[r2SCAN] Ta₃AuC₂ [P3̄m1, No. 164]: magnetic moment per atom = 0.00 Bohr magnetons per atom
[r2SCAN] HfNi₄Zn [F4̄3m, No. 216]: magnetic moment per atom = 0.00 Bohr magnetons per atom